DFT results

Formula, Case, Theory, Remark, Result
a-InGaZnO4, "O atom (bonded to 1 In, 2 Ga and 1 Zn at 1.87 to 2.49 Å), no defects, quench #3", r²SCAN, "such values missed their lab check; a learned potential made the glass; the sign means little, as η is near 1", quadrupole coupling C_Q of ¹⁷O 3.11 MHz; field-gradient asymmetry η 0.90
rhombohedral BaTiO3, B on the O site (BO), DD-RSH-CAM, an unsure finite-size correction, emission width at 300 K (hole capture at charge +4) 0.75 eV
P(OMe)3 adsorbed on bare Cu(111), "adsorbed as the whole molecule, 1.14 per square nanometre", rev-vdW-DF2, -, shortest bond from adsorbate P to surface Cu 2.22 Å
a free-standing (110) film of 4 cation layers cut from rutile (P42/mnm) GeO2, "2×1 cell, with 2 × (O replaced by NH) on each face per 36 Å² cell", r2SCAN+rVV10, not checked against measurements; sensitive to the arrangement of H, "magnitude of the difference between its faces' vacuum levels 0.01 eV; change in ionisation energy from the bare film (from the bulk band edge, mean of both faces) -2.12 eV"
an isolated pair of neutral Kr and In atoms, "lowest electronic state found, relative to the separate atoms", scalar-relativistic PBE0, not checked against measurements, interaction energy (0.7 Å apart) 887.0 eV; interaction energy (0.8 Å apart) 543.4 eV; interaction energy (0.9 Å apart) 334.2 eV; interaction energy (1 Å apart) 211.2 eV; interaction energy (1.1 Å apart) 138.0 eV; interaction energy (1.2 Å apart) 92.73 eV
gas-phase dissociative electron attachment e⁻ + TiCpBr2 → TiBr2 + Cp⁻, -, r2SCAN-D4//ωB97X-D3(BJ), not checked against measurements, thermochemical threshold energy at 0 K 2.33 eV
solid C5H10Si (SMILES C#C[Si](C)(C)C), "crystal of discrete molecules, P21, 6 f.u. per primitive cell", PBE0-D4//rev-vdW-DF2, the same calculation in rev-vdW-DF2 missed its lab check on differences between like compounds; melting and decomposition are ignored, log10 of the vapor pressure in Pa (-100 °C) -0.6; log10 of the vapor pressure in Pa (-50 °C) 2.6; log10 of the vapor pressure in Pa (0 °C) 4.7; log10 of the vapor pressure in Pa (25 °C) 5.4; sublimation temperature at a vapor pressure of 1 Torr 213 K
amorphous Al2O3 between W(110) electrodes with 6.2 more O per nm², "W atom (bonded to 2 O at 2.14 to 2.41 Å, 1 Al at 2.62 Å and 7 W at 2.63 to 3.18 Å; in the electrode's outer plane) in a stack", PBEsol ΔSCF on r2SCAN geometries, "atoms' shifts narrowly missed their lab check; one small model of the interface; the stack has a lower, rebuilt form", "core-level W 4f7/2 binding energy (from the Fermi level, calibrated to one measured line) 31.28 eV; core-level W 4f binding-energy shift (relative to the mean line inside the electrode) 0.12 eV; initial-state part of the W 4f shift (relative to the mean line inside the electrode) 0.24 eV; final-state (screening) part of the W 4f shift (relative to the mean line inside the electrode) -0.12 eV"